Simulation summary

compound & symmetry & case & method & remark & result \\
\hline
Si(001)-(2×1):H with one As atom at the nearest non-bonded equivalent top-layer site to the reaction site & - & reaction H* + H* → H2(g) (recombinative desorption) at neighbouring atoms of two dimers in one row (Si-H and Si-H), no hydrogen adsorbed on arsenic, 2.36 nm^2 supercell & rev-vdW-DF2//r²SCAN+rVV10 & not checked against measurements & overall reaction energy, products separated 2.24 eV; reaction energy to the adsorbed products, before desorption 2.16 eV; E$_{des}$ of the gaseous product 0.08 eV \\
gas-phase reaction SeCl2 + H2O → SeCl(OH) + HCl & - & - & ωB97M-V//PBE0-D3(BJ) & not checked against measurements; the barrier from the reactants' complex may be much higher & single-step enthalpy barrier at 298 K from separated reactants 84.4 kJ/mol; one-step Gibbs free energy barrier at 298 K and 1 bar relative to the separated reactants 128 kJ/mol; one-step Gibbs free energy barrier at 500 K and 1 bar relative to the separated reactants 159 kJ/mol; one-step Gibbs free energy barrier at 700 K and 1 bar relative to the separated reactants 190 kJ/mol \\
(101)-oriented alpha-cristobalite SiO$_{2}$ with a silanol number of 4.9 OH/nm2 (all single silanols) & - & reaction O-H* + SiHCl3 → O-SiCl3* + H2 (first ligand exchange), slab area 1.63 nm² per cell & HSE06-D3(BJ)//r²SCAN+rVV10 & - & calculated energy gap of the unreacted thin slab including surface states 7.75 eV; pre-reaction HOMO level of the slab relative to E$_{vac}$ -9.20 eV; position of the initial slab's lowest empty electronic state relative to E$_{vac}$ -1.44 eV; calculated thin-slab E$_{g}$ at the TS including surface states 6.82 eV; calculated thin-slab band gap including surface states after the reaction and removal of any gaseous product 7.71 eV; position of the slab's highest filled level on the vacuum scale following the reaction and release of any volatile product -9.11 eV \\
polar o-ZrO$_{2}$ co-doped on the cation sublattice with In (12.5%) and Ta (12.5%) & - & no applied stress, random alloy modelled by one Zr$_{24}$In$_{4}$Ta$_{4}$O$_{64}$ SQS, single-domain, axis convention: 1 the longest axis, 3 parallel to P on the fluorite-referenced branch & r²SCAN+rVV10 & - & electronic (clamped-ion) part of the piezoelectric coefficient e33 0.63 C/m²; internal-strain term of e33 -2.47 C/m²; clamped-ion C33 424 GPa \\
reactant complex of the gas-phase abstraction Rh(C2H4)2(acac) + H → Rh(CH3C(O)CHC(CH2)O)(C2H4)2 + H2 & - & doublet; acac: acetylacetonate & PW6B95-D3(BJ)//ωB97X-D3(BJ) & not checked against measurements & enthalpy relative to the separated reactants at 298 K -102.0 kJ/mol \\
initially bare Al(110), after adsorbing 1.1 O per nm² & - & 0.90 nm² cell & r²SCAN+rVV10 & from a provisional projection & initial-state average ICOHP of the back bonds to Al left unbroken, for surface Al that gains 1 added O neighbours -2.03 eV; mean ICOHP of the intact Al–Al back bonds after modification, for surface Al bonded to 1 added O -1.75 eV \\
reaction MoOCl$_{3}$(g) + 3/2 H$_{2}$O(g) → Mo(s) + 5/4 O$_{2}$(g) + 3 HCl(g), per Mo atom deposited & - & - & ωB97M(2) with measured sublimation enthalpies & the same calculation in ωB97M-V missed its lab check & reaction enthalpy at 298 K 5.85 eV \\
amorphous In-Ga-Zn-O (In:Ga:Zn = 3:1:2) & - & O atom (bonded to 1 In and 2 Ga; 2.56 Å from the defect) at an O vacancy holding two H (charge 0; as two H on metals; the missing O was bonded to 2 In and 1 Ga; nearest metals Ga at 1.8 Å, In at 2.1 Å, In at 2.4 Å, Ga at 3.4 Å and Zn at 3.5 Å) & HSE06 on r²SCAN geometries & such values missed their lab check; a learned potential made the glass & oxygen-17 quadrupolar coupling C_Q 5.63 MHz \\
TiCl$_{4}$ on amorphous HfO$_{2}$ (6.7 F per nm²) & - & 0.84 intact molecules per nm² & r²SCAN+rVV10 & not checked against measurements; one small patch, and a learned potential made the glass; the surface is metastable, as it has a lower form; a bond of the surface opens & adsorption energy, negative when adsorption is favourable -1.28 eV \\
NbF$_{4}$* → NbF$_{3}$* + F* on the Si-terminated NbSi$_{2}$(10$\bar{1}$2) surface & - & - & r²SCAN+rVV10//rev-vdW-DF2 & this method puts whole depositions too far uphill; the surface itself rearranges & ΔE of reaction with adsorbates at infinite separation -0.50 eV \\
Si$_{4}$O$_{5}$N$_{2}$/Si(001) stack & - & Si atom (bonded to 1 O at 1.64 Å and 3 Si at 2.31 to 2.36 Å; bonded to the added O; 2.1 Å into the Si from the interface) at interstitial O (charge 0; 0.9 Å into the Si from the interface) in a stack & HSE06 ΔSCF & atoms' shifts narrowly missed their lab check; one small model of the interface; the frozen core made Si's shifts 12% too large in test molecules & E$_{B}$(Si 2p, with defect) − E$_{B}$(Si 2p, same atom without defect) 0.73 eV \\
gas-phase reaction Mo(MeCp)(CO)(NO) + cyclo[NHSiH2NHSiH2] → MoH(cyclo[NSiH2NHSiH2])(MeCp)(CO)(NO) & - & second reactant: a molecular model of a silazane ring of two Si; surface modeled: silicon nitride & r²SCAN-D4//ωB97X-D3(BJ) & not checked against measurements; a structure keeps a stray imaginary mode & enthalpy change of the reaction at 298 K -92.9 kJ/mol \\
hydroxylated monoclinic-phase ZrO$_{2}$ (001), bridging OH site density 7.5 per nm² & - & reaction O-Hf(NEtMe)3* + H2O → O-Hf(NEtMe)2(OH)* + HNEtMe (co-reactant's ligand exchange; following O-H* + Hf(NEtMe)4 → O-Hf(NEtMe)3* + HNEtMe; the grafted Hf is bonded to two O and one OH of the surface), periodic surface cell, 1.07 nm² & r²SCAN+rVV10 & - & transition-state interatomic distance of the H–N bond made in the reaction 1.61 Å; transition-state interatomic distance of the Hf–O bond made in the reaction 2.86 Å; R(O-H) in the transition-state geometry, bond broken 1.02 Å; R(Hf-N) in the transition-state geometry, bond broken 2.21 Å; lower bound on ν$_{imag}$ at the transition state 91 1/cm \\
p(2×2)-O/Ir(111) (0.25 ML, fcc hollow) & - & surface Ir atom (bonded to H and 9 Ir; 1.2 Å below the adsorbate-free surface's top heavy atom; one of 3 alike) beside intact adsorbed AlEt3, adsorption density 0.98 nm⁻² & r²SCAN ΔSCF on r²SCAN+rVV10 geometries & its lab check passed, but had no case like this; at best metastable, as a reacted form is lower & Ir 4f7/2 core-level binding energy (CLBE, Fermi-level reference, aligned to one measured peak) 60.25 eV; ΔBE(Ir 4f7/2) vs. the substrate peak -0.56 eV; Ir 4f7/2 core-level shift excluding final-state screening, relative to the same line of the substrate -0.56 eV; Ir 4f7/2 XPS shift due to final-state effects, measured from the substrate's own peak 0.00 eV \\
bare Ru(0001) & - & ordered monolayer of the thiol C11H24OS (R-SH → RS* + ½ H2, R = 11-hydroxyundecyl), 4.54 molecules per nm², 2 per cell & rev-vdW-DF2 & not checked against measurements & ΔE$_{rxn}$ per molecule (vs uncoated surface + gas, negative if favourable) -3.11 eV; area-normalised energy of reaction between the uncoated substrate and the vapour (negative when exothermic) -14.1 eV/nm²; bare-surface work function Φ$_{0}$ 5.34 eV \\
Al3Sc & Pm-3m & free-standing 0.93 nm diameter [111] nanowire, 28 atoms per repeat, as Al21Sc7, 300 K, current along the wire, by projection on atomic spheres & r2SCAN & magnetic here, unlike the bulk, perhaps spuriously; another spin state competes; the k-mesh may miscount a channel & ballistic conductance fraction at undercoordinated sites 86.0 % \\
(111) surface of silicon with one H atop every top-layer Si atom & - & etch step H(g) → H (on the site's own Si), with the surface's Si-Si (the named bond) parted, which frees SiH2(OH)2 (the first reaction of H• near the Si-Si back bond of (*Si)SiH(OH)2), 1.15 nm^2 surface supercell & r²SCAN+rVV10 & its electronic state is in doubt & new Si–H bond length in the product 1.48 Å \\
180° DW on (21$\bar{3}$0) in wurtzite-type Zn$_{0.833}$Mg$_{0.167}$O & - & stepped IDB* (a kink each 2½ cells), propagating through movement of those kinks, one randomly drawn configuration (216 sites) & r²SCAN on r²SCAN+rVV10 geometries & not checked against measurements & domain wall energy per unit area 182 mJ/m² \\
water molecule taken up intact or as two OH groups by an amorphous oxide of indium, gallium and zinc in the atomic ratio 2:3:1 & - & - & r2SCAN & a learned potential made the glass; not checked against measurements, and a related check on crystals missed & standard deviation over sites beside voids of the energy as two hydroxyls less that as the whole molecule 0.33 eV \\
the gas-phase reaction SnMe3(NHtBu) → SnMe3(NH2) + Me2C=CH2 & - & - & ωB97M-V//PBE0-D3(BJ) & not checked against measurements & one-step enthalpy of the transition state relative to the reactants at 298 K 265.1 kJ/mol; G$_{TS}$ − G$_{reactants}$ at 298 K and 1 bar, single step 265 kJ/mol; G$_{TS}$ − G$_{reactants}$ at 500 K and 1 bar, single step 265 kJ/mol; G$_{TS}$ − G$_{reactants}$ at 700 K and 1 bar, single step 266 kJ/mol \\
reaction of adsorbed H$_{2}$O with adsorbed Cl to form adsorbed HCl and OH on silicon-terminated RhSi(011) (MnP-type structure with b < a < c) & - & - & RPBE//rev-vdW-DF2 & a lower minimum lies just before the saddle & activation energy relative to the separately adsorbed reactants 0.57 eV \\
wet-chemical Ge-H bond oxidation by aqueous H$_{2}$O$_{2}$ in a GeH$_{2}$(SiH$_{3}$)-H cluster representing SiGe & - & microsolvated by 3 additional waters, 1 mol/L etchant, concerted oxidation & ωB97M-V/SMD//B3LYP-D4 & this method missed its lab check; probably too high, as this functional overestimates saddles with a long O-O bond & G(TS) − G(separated reactants) at 25 °C for the step that forms Ge–O and H–O, breaks Ge–H and O–O and transfers 4 H 168.8 kJ/mol \\
the reaction TiI4* + AlCl3* → AlCl3I* + TiI3* on Al-terminated γ-TiAl(110) & - & - & RPBE//rev-vdW-DF2 & may include the slab's own magnetism; an adsorbed state has a lower form, perhaps behind a barrier; DFT didn't follow the whole path & activation energy relative to the separately adsorbed reactants 0.37 eV \\
gas-phase dissociation MoO2EtCl → Mo(O)EtCl + O & - & - & PBE0-D3(BJ)//ωB97X-D3(BJ) & not checked against measurements; a ground state's spin is unsure & D_0 6.35 eV \\